First-principles data

r2SCAN meta-GGA predicts that La2Ni3AgGa4 [P-4m2] has a shear modulus of 21.5 GPa, a Young's modulus of 60.2 GPa, a Poisson's ratio of 0.40, a ρ of 7.65 g/cm^3, a modulus of hydrostatic compression of 101 GPa and an elastic anisotropy (universal index) of 5.0. r²SCAN+U+rVV10 predicts that Tl3CrBr6 [P21/c] has an average Bader charge of Tl of 0.70 e, an average Bader charge of Cr of 1.50 e and an average Bader charge of Br of -0.60 e. r2SCAN meta-GGA predicts that HfPt7Si2 [I4/mmm] has an optical dielectric constant (real part, 633 nm) of 12 and an imaginary part of the dielectric constant at a wavelength of 633 nm of 27. r2SCAN meta-GGA predicts that ZrNiAl [P-62m] has a principal component of the electric field gradient at the zirconium site of 3.51 ×10²¹ V/m², a (V_xx − V_yy)/V_zz at the Zr site of 0.38, a Zr NQCC (absolute value) of 14.9 MHz, a highest zero-field quadrupole resonance frequency of the Zr nuclei of 4.36 MHz, a principal component of the electric field gradient at the aluminum site of 0.79 ×10²¹ V/m² and a (V_xx − V_yy)/V_zz at the Al site of 0.36. r2SCAN meta-GGA predicts that AgPt2O6 [P-31m] has an Ag 4d PDOS at E_F (states/eV/Ag atom) of 0.42, a Pt 5d PDOS at E_F (states/eV/Pt atom) of 0.77 and an O 2p PDOS at E_F (states/eV/O atom) of 0.54. r²SCAN+rVV10 predicts that LaCeO2I2 [P4mm] has a Ce local moment of 0.94 Bohr magnetons. r²SCAN+rVV10 gives MoH5C9O3F3 [P1] an energy above the convex hull of 400 meV per atom, an atomization energy per atom of 5.24 eV atom⁻¹ and a ρ of 2.16 g/cm^3. r2SCAN meta-GGA predicts that FePd4Cu5 [P4/mmm] has a computed VBM–CBM gap of 0.00 eV. r2SCAN meta-GGA gives HoCo12B6 [R-3m] (remark: 4f levels left out) a computed VBM–CBM gap of 0.00 eV. r2SCAN meta-GGA gives Pd5Bi2 [Cccm] a lightness (L*) of 83, an a* of -1, a yellowness (b*) of 4 and a chroma (C*_ab) of 4. r²SCAN+rVV10 predicts that Ag3Br2Cl2 [P-1] has a C_abs/V of a small sphere in water (400–700 nm) of 4.3 μm²/μm³ and a C_abs/V of a small sphere in water (700–1350 nm) of 28 μm²/μm³. r²SCAN+rVV10 gives Cs2B12Br12 [R-3] an electron occupation of the 5p subshell per cesium atom of 6.0, a centre of gravity of the occupied Cs 5p states with respect to the top of the valence band of -6.83 eV, an electron occupation of the 2p subshell per boron atom of 2.3, an electron occupation of the 4p subshell per bromine atom of 5.2 and a centre of gravity of the occupied Br 4p states with respect to the top of the valence band of -1.76 eV.